Computed values

ωB97M-V/SMD//B3LYP-D4 run on the aqueous cleavage of the Ge-O bond of GeH(SiH3)2-OH (a cluster model of SiGe) by acid hydrolysis with H3O⁺, 3 further explicit waters, etchant at 1 mol/L, associative path (remark: this method missed its lab check; in ωB97M-V/SMD it lies below a neighboring minimum, so is no barrier from that side) finished: relative Gibbs energy of TS1 (Ge-O bond forming and H transfer, 25 °C, separated reactants taken as zero) = 20.5 kJ mol⁻¹